Computed values

HSE12s run on La4PTe3 in Cmmm finished: calculated band gap = 0.00 eV
rev-vdW-DF2 run on KLaO2 in P63/mmc (remark: doubtful) finished: hole mass (harmonic mean over directions) = 1.813 m_e
r2SCANh run on LiZn2SbSe4 in I-42m finished: calculated band gap = 1.45 eV
HSE run on HfMg2N4Zr in P2/m finished: volume = 11.3 Å³ per atom